Calculated properties

1. Y2O2Se [P-3m1], neutral Y vacancy, 30-atom cell: PBE mean outward shift of the defect site's first shell of neighbours 0.279 Å, largest shift of a host atom 0.311 Å
2. LaTi3Si4 (lanthanum titanium silicide) [Pm], neutral Si vacancy (V_{Si}) (site 3 of 4), supercell of 32 atoms: LDA mean outward shift of the defect site's first shell of neighbours 0.013 Å, largest shift of a host atom 0.147 Å
3. In2GaAl3N6 (indium gallium aluminum nitride) [Cm], neutral In vacancy (V_{In}) (site 2 of 2), supercell of 36 atoms: PBEsol mean outward shift of the defect site's first shell of neighbours 0.066 Å, largest shift of a host atom 0.125 Å
4. LaYTa2O8 (lanthanum yttrium tantalum oxide) [P2], neutral Ta vacancy (V_{Ta}) (site 2 of 2), supercell of 24 atoms: PBE mean outward shift of the defect site's first shell of neighbours 0.408 Å, largest shift of a host atom 0.854 Å
5. NbWSi4 (niobium tungsten silicide) [Cmmm], neutral Nb vacancy (V_{Nb}), supercell of 36 atoms: PBEsol mean outward shift of the defect site's first shell of neighbours -0.078 Å, largest shift of a host atom 0.131 Å
6. WO3 (tungsten oxide) [P4/mmm], neutral O vacancy (V_{O}) (site 2 of 2), 32-atom supercell at -1% (001) epitaxial strain: PBEsol mean outward shift of the defect site's first shell of neighbours 0.135 Å, largest shift of a host atom 0.207 Å
7. Ge7Si5 [P1], neutral Ge vacancy (V_{Ge}) (site 2 of 7), supercell of 24 atoms: PBE mean outward shift of the defect site's first shell of neighbours -0.090 Å, largest shift of a host atom 0.345 Å
8. InGaAlSb3 (indium gallium aluminum antimonide) [P3m1], neutral In vacancy (V_{In}), supercell of 24 atoms: r2SCAN mean outward shift of the defect site's first shell of neighbours -0.359 Å, largest shift of a host atom 0.409 Å
9. AgScS2 [R3m], neutral Sc vacancy, 28-atom cell: PBE mean outward shift of the defect site's first shell of neighbours 0.072 Å, largest shift of a host atom 0.563 Å
10. CSi7 [Amm2], neutral Si vacancy (V_{Si}) (site 2 of 5), supercell of 32 atoms: r2SCAN mean outward shift of the defect site's first shell of neighbours -0.500 Å, largest shift of a host atom 1.721 Å
11. intermetallic VIr3 [I4/mmm], neutral vanadium-on-Ir antisite (site 1 of 2), supercell of 32 atoms: r2SCAN mean outward shift of the defect site's first shell of neighbours -0.010 Å, largest shift of a host atom 0.077 Å
12. WMoTe4 (tungsten molybdenum telluride) [Pmma], neutral W vacancy (V_{W}), supercell of 24 atoms: rev-vdW-DF2 mean outward shift of the defect site's first shell of neighbours -0.075 Å, largest shift of a host atom 0.110 Å
13. Mg3Zn2O5 (magnesium zinc oxide) [R-3m], neutral Zn vacancy (V_{Zn}), supercell of 40 atoms: PBE mean outward shift of the defect site's first shell of neighbours 0.090 Å, largest shift of a host atom 0.102 Å
14. Y3Si2F [P-4m2], neutral F vacancy (V_{F}), supercell of 24 atoms: PBEsol mean outward shift of the defect site's first shell of neighbours 0.070 Å, largest shift of a host atom 0.165 Å
15. InAlAs2 [Ima2], neutral Al-on-In antisite (site 1 of 2), 32-atom cell: PBE mean outward shift of the defect site's first shell of neighbours -0.134 Å, largest shift of a host atom 0.137 Å
16. ScAl3O6 (scandium aluminum oxide) [R3], neutral Al vacancy (V_{Al}) (site 1 of 3), supercell of 40 atoms: PBEsol mean outward shift of the defect site's first shell of neighbours 0.187 Å, largest shift of a host atom 0.390 Å